DFT results

Cu2InGa3Te8 (space group F222); mBEEF (remark: doubtful: it includes the strain energy of another functional's geometry); formation energy from the elements: -0.27 eV atom⁻¹
Li$_2$SrAsH (space group Cmcm); HSE; formation energy from the elements: -0.85 eV atom⁻¹
Rh3In (space group P63/mmc); GGA-PBEsol; formation energy from the elements: -0.15 eV atom⁻¹
ZrGeSSe3 (space group P1); rev-vdW-DF2; formation energy from the elements: -0.75 eV atom⁻¹